| formula | symmetry | system | functional | surface energy [J/m²] |
|---|---|---|---|---|
| ZnPd2Si | P21 | (410)-oriented surface | r²SCAN | 1.3 |